DFT results

Na on ZnO(0001) by r²SCAN → interfacial energy -0.54 J/m²
CuAlSe₂(101) [I4̄2d]/Er₂O₂Se(0001) [P3̄m1] by r2SCAN+rVV10 with HSE06 band edges (remark: 4f levels left out) → valence band lineup (CuAlSe₂ measured from Er₂O₂Se) 0.16 eV, conduction band lineup (CuAlSe₂ measured from Er₂O₂Se) -0.51 eV
Pm-3m SrTiO3(110) on P63/mmc LiO(11-20) by r2SCAN+rVV10 with HSE06 band edges → valence band lineup (SrTiO₃ measured from LiO) 0.15 eV, conduction band lineup (SrTiO₃ measured from LiO) -0.88 eV
3C-SiC(110) with a Be₄B overlayer by r2SCAN with HSE06 band edges (remark: this method failed its lab check) → n-SBH 0.62 eV, p-SBH 1.60 eV
I-42d MgSiAs2(110) on I-42d CuAlSe2(110) by r2SCAN+rVV10 with HSE06 band edges (remark: this method missed its lab check) → valence band lineup (MgSiAs₂ measured from CuAlSe₂) 0.18 eV, conduction band lineup (MgSiAs₂ measured from CuAlSe₂) -0.37 eV
TiAlN₂(001) [P4/mmm] [rock salt (100)]/Cu₂S(101) [P4₃2₁2] by r2SCAN+rVV10 with HSE06 band edges (remark: this method failed a lab check: a barrier's change between two metals on one substrate) → n-SBH 0.39 eV, p-SBH 0.92 eV
MgSc₂S₄(110) [Fd3̄m] with a Zr₅Te₄(100) [I4/m] overlayer by r2SCAN+rVV10 → shortest interfacial contact distance 2.60 angstrom, interface dipole potential -0.87 eV
BAs(001) with a NiSi overlayer by r2SCAN with HSE06 band edges (remark: this method failed a lab check: a barrier's change between two contacts on one III–V crystal; this method failed a lab check: a barrier's change between two nitrides or other such compounds on Si or Ge) → n-SBH 1.33 eV, p-SBH 0.43 eV
P21/c ZrO2(11-1) on Cmc21 Ag2GeS3(100) by r2SCAN+rVV10 with HSE06 band edges → valence band lineup (ZrO₂ measured from Ag₂GeS₃) -1.95 eV, conduction band lineup (ZrO₂ measured from Ag₂GeS₃) 1.63 eV
CdTe(001) with an AuCu₃ overlayer by r2SCAN with HSE06 band edges (remark: this method failed its lab check) → n-SBH 0.35 eV, p-SBH 0.89 eV
P63/mmc Ru(10-11) on P3221 SiO2(10-10) by r2SCAN+rVV10 with HSE06 band edges (remark: this method failed a lab check: a barrier's change between two metals on one substrate) → n-SBH 3.70 eV, p-SBH 4.16 eV
substitutional Ga on the Ge site at the GeO₂/Ge(001) interface, 0.78×10¹⁴ per cm² by r²SCAN (remark: includes band bending; an idealized interface; this method failed its lab check) → upward shift of the GeO₂ band edges relative to germanium caused by the dopant 0.38 eV
Ni₃Sn₄(001) [C2/m]/SrZrO₃(100) [Pm3̄m] by r2SCAN+rVV10 with HSE06 band edges (remark: this method failed a lab check: a barrier's change between two metals on one substrate) → n-SBH 1.56 eV, p-SBH 3.29 eV
Cd(0001)–rock salt-type HfN(001) interface by r2SCAN+rVV10 → W_sep 1.52 J/m², adhesion work (no more than twice the surface energy of the metal) 0.92 J/m², contact angle 0 degrees, film–substrate separation 2.96 angstrom
P63/mmc K3As(0001) on R-3c AlF3(10-11) by r2SCAN+rVV10 → W_sep 0.62 J/m², shortest interfacial contact distance 2.35 angstrom, interface dipole potential -3.16 eV
Zn(0001)–C(001) (diamond type) interface by r2SCAN+rVV10 with HSE06 band edges → n-SBH 4.44 eV